First-principles data

Crystal & Symmetry & Case & Theory & Remark & Result \\
\hline
Ag3PO4 & P-3m1 & +1% uniaxial strain along [11-20], other dimensions held & HSE06 & without LO-TO splitting & highest Γ-point phonon frequency 1024 cm⁻¹ \\
L10 FePt & - & at a pressure of 12 GPa & MACE-MPA-0 (machine-learned potential) & - & lowest zone-center optical phonon frequency (negative if imaginary) 180.6 cm⁻¹ \\
ZrMnCoGe & F-43m & - & GAM & doubtful: the gap is so narrow that the bands may be crossed or inverted & calculated bandgap energy 0.09 eV \\
V$_{5}$W$_{3}$ & Cmmm & at the lattice parameters of Ta$_{5}$W$_{3}$ & r2SCAN & - & electron-phonon interaction constant lambda 1.258; electronic mean free path at T = 300 K 1.933 nm \\
RhPt$_{2}$Sn & P4/mmm & ε_[110] = +1.2%, uniaxial & HSE06 & - & average DOS within approximately ±0.2 eV of the Fermi level 0.496 states/eV per atom; average v$_{F}$ 3.525 10⁵ m/s; ΔE vs. the undeformed cell 1.671 meV/atom; stress along the uniaxial loading direction (positive for tension) 2.943 GPa \\
MgPb$_{2}$HgTe$_{4}$ & Pm & - & HISS & - & calculated bandgap energy 1.13 eV \\
GaAl$_{3}$P$_{2}$Bi$_{2}$ & R3m & +1.5% isotropic strain within the (0001) plane & LDA & - & lowest zone-center optical phonon frequency (negative if imaginary) 31.24 cm⁻¹ \\
Ga$_{2}$Al$_{2}$P$_{3}$Bi & P3m1 & - & SevenNet-0 (machine-learned potential) & - & incompressibility 62 GPa \\
tetragonal scheelite BiVO4 & I41/a & +1% biaxial strain in the (001) plane & PBEsol & - & ΔE vs. the undeformed cell 1.695 meV/atom; average in-plane stress (tensile positive) 2.130 GPa \\
Zr$_{2}$CN$_{4}$ & P-3m1 & - & r2SCAN & - & elastic stiffness constant C$_{13}$ 115.0 GPa; elastic stiffness constant C$_{33}$ 325.4 GPa; elastic stiffness constant C$_{44}$ 12.90 GPa; VRH Poisson's ratio 0.412; longitudinal acoustic velocity (polycrystalline average) 6.724 km/s; aggregate shear-wave velocity V$_{S}$ 2.605 km/s \\
YNi2Ge & R-3m & - & HSE06 & without LO-TO splitting & highest Γ-point phonon frequency 259 cm⁻¹ \\
Sc$_{2}$In$_{2}$AlN$_{5}$ & R3m & - & PET-OMAD-S (machine-learned potential) & - & V/N 11.1 Å^3/atom \\